Simulation summary

- Lu$_2$SSe$_2$ (space group Immm), uniaxial [001] strain of +2%: DFT (r2SCAN) a-axis lattice constant 3.879 Å, unit-cell parameter b 5.550 Å, lattice parameter c 12.26 Å, density ρ 6.795 g/cm^3, avg. NN distance r$_{NN}$ 2.745 Å, minimum distance from Lu to its nearest neighbors 2.716 Å